Simulation summary

Within HSE06, SrCaAg2O4 (P-1) is found to have a volume of 14.5 A^3/atom.
Within PET-OMAD-S (machine-learned potential), Hf3Nb3Pt2 (Pmm2) (-4.5% uniaxial strain along [010]) is found to have a volume of 17.5 A^3/atom.